Formula; Space group; System; Method; γ_surf [J/m^2]
hexagonal Fe3Pt; P6_3/mmc, No. 194; (0001)-oriented surface, 6.4 Å thick film; MEAM (force field); 2.32